Within r²SCAN, ordered Sr₀.₅Ca₀.₅Ge (Pmc2₁) is found to have an average interband dielectric loss factor ε″ over the 800–2500 nm band of 8.2.
Ca7 O2 Sb3 (I4/mmm) was studied in r²SCAN, where its average interband dielectric loss factor ε″ over the 800–2500 nm band equals 6.5.
Within r²SCAN, the Ba-Pd-Ga compound Ba₄Pd₃Ga (Pmm2) is found to have an average interband dielectric loss factor ε″ over the 800–2500 nm band of 22.
palladium telluride (Pd₅Te) (C2/m) was studied in r²SCAN, where its average interband dielectric loss factor ε″ over the 800–2500 nm band equals 37.